Calculated properties

Task: estimate the r2SCAN+rVV10 result for Bi4/Ta(110) (unreacted with the surface) (remark: this method missed its lab check).
Answer: energy of the heaped or upright form less the flat-lying form 5.23 eV

Task: estimate the B2GP-PLYP-D3(BJ)//ωB97X-D3(BJ) result for the gas-phase dissociation SnH3(NiPr2) → SnH3 + NiPr2 (remark: not checked against measurements).
Answer: bond strength (BDE, 0 K) 2.57 eV